First-principles data

1. MoTaN2 (space group P4/mmm): GGA-PBE (remark: doubtful) D(E) averaged from about 0.2 eV below to about 0.2 eV above EF 0.567 states/eV per atom
2. TiNbCN (space group R3m), lattice fixed to that of CrNbCN: vdW-DF D(E) averaged from about 0.2 eV below to about 0.2 eV above EF 0.376 states/eV per atom
3. TiCr₂Ge₆ (space group C222), -4.5% equibiaxial strain in (001), other strain components zero: GGA-PBE D(E) averaged from about 0.2 eV below to about 0.2 eV above EF 0.374 states/eV per atom, spin polarization near the Fermi level -16.55 %, largest on-site spin moment 0.882 μ_B, strain energy 66.44 meV/atom, direction-averaged in-plane stress σip (positive for tension) -17.60 GPa
4. epsilon-Cu₃Sn (space group Pmmn), uniaxial strain ∥ [001]: -2%: PBE+D3(BJ) D(E) averaged from about 0.2 eV below to about 0.2 eV above EF 0.260 states/eV per atom